Calculated properties

1. gaseous TiCl3(O2CH), name: trichloro(formato)titanium: binary-encounter-Bethe (BEB) theory on Hartree-Fock orbitals with an ωB97M-V threshold (remark: not checked against measurements; Hartree-Fock's electronic state may differ from DFT's) total ionisation cross section σ_ion for 12 eV electrons 0.0643 Å², total ionisation cross section σ_ion for 15 eV electrons 1.09 Å², total ionisation cross section σ_ion for 20 eV electrons 4.51 Å², total ionisation cross section σ_ion for 30 eV electrons 9.54 Å², total ionisation cross section σ_ion for 50 eV electrons 14.1 Å², total ionisation cross section σ_ion for 70 eV electrons 15.3 Å²
2. SiH3 adsorbed on OH-terminated amorphous SiO2 (4.1 OH nm⁻²), non-dissociative adsorption, θ = 0.69 nm⁻²: r2SCAN+rVV10 (remark: one small patch, and a learned potential made the glass; the surface is metastable, as it has a lower form) Bader charge on the adsorbate (net, positive for electron loss) 0.08 e, VL shift upon adsorption -0.01 eV, absolute Hirshfeld spin moment of the adsorbate 0.82 μ_B
3. bare Co(0001), Cl atom (bonded to Mo) of intact adsorbed MoCl5, coverage 1.19 per nm²: r2SCAN ΔSCF on r2SCAN+rVV10 geometries (remark: its lab check passed, but had no case like this; at best metastable, as a reacted form is lower; a charge-transfer final state, so the main line may lie higher) chlorine 2p3/2 electron binding energy below the Fermi level after calibration against a single experimental peak 197.56 eV
4. NO adsorbed on Si-terminated PtSi(011) (axes b < a < c): rev-vdW-DF2 (remark: this method missed its lab check) E_ads (negative if bound) -1.42 eV, E_f [NH3(g)/H2O(g)/H2(g) reference] 2.80 eV